Computed values

Pb6S5Se (space group C2/m), at a pressure of 1 GPa / r2SCAN meta-GGA / calculated lowest direct bandgap: 0.622 eV
YAgSTe (space group Pmm2) / PET-OMat-S+D3(BJ) (machine-learned potential) / lowest Γ-point phonon frequency excluding acoustic modes (imaginary reported as negative): 65.43 cm^-1
Au3CuSn4 (space group P2/m), under biaxial strain of -0.8% in the (010) plane / r2SCAN meta-GGA / longest Sn–neighbour distance in the first coordination sphere: 2.962 angstrom / strain component in the direction normal to (010): 0.956 %
Ba2TiSnO6 (space group P4/mmm), at a pressure of 10 GPa / DFT (PBEsol) / cell parameter a: 3.988 angstrom / unit-cell parameter c: 7.940 angstrom / D_calc: 7.063 g/cm³ / ⟨d_NN⟩: 2.125 angstrom / minimum first-shell distance around Ti: 1.910 angstrom / longest Ti–neighbour distance in the first coordination sphere: 1.994 angstrom
Ag3Zn3Ge2 (space group Pmm2) / r2SCAN meta-GGA / enthalpy of formation: 0.17 eV/atom
cubic Laves phase SrPd2 / DFT-LDA / DOS within ~0.2 eV of E_F: 0.476 states/eV per atom
In7AlP3Sb5 (space group P3m1), under biaxial strain of +2.4% in the (0001) plane / DFT (PBEsol) / ΔE vs. the undeformed cell: 9.603 meV atom⁻¹ / avg. in-plane stress (+ = tension): 2.276 GPa
Lu2Zn17 (space group R-3m), under biaxial strain of +0.8% in the (0001) plane / PET-OMAD-S (machine-learned potential) / ΔE vs. the undeformed cell: 1.029 meV atom⁻¹ / avg. in-plane stress (+ = tension): 1.364 GPa